{"formula": "tetragonal TiZrO4(100)", "sg": "P-42_1m, no. 113", "case": "thickness t = 9.4 Å", "xc": "DFT (PBEsol)", "avg. NN distance r_NN [Å]": 1.889, "film thickness measured between the outermost atomic centers [Å]": 9.119, "smallest interatomic separation [Å]": 1.810}
{"formula": "YbAuSb", "case": "(10-10) film, about 8 Å thick, with Cu for the outermost Au", "xc": "DFT (PBEsol)", "avg. NN distance r_NN [Å]": 2.696, "thickness between the outermost atoms [Å]": 6.760, "substituent–host NN distance in the slab [Å]": 2.490}